First-principles data

At the PET-MAD-S 1.6 (machine-learned potential) level, orthorhombic Hf2N4TiZr (space group Cmmm, No. 65) (under an applied pressure of 4 GPa) shows a volume of 11.1 Å³/atom.